## TiRuO4 (I41md)
r2SCAN results
site magnetic moment (max.): 0.96 μB
magnetization: 0.00 T
modulus of the electron spin polarization P(EF): 0.0 %
energy advantage of parallel spin alignment over the best alternative arrangement: -128 meV per magnetic atom

## LiFe₂SbO₆ (Fdd2)
r²SCAN+U results
site magnetic moment (max.): 3.97 μB
magnetization: 0.00 T
energy advantage of parallel spin alignment over the best alternative arrangement: -15 meV per magnetic atom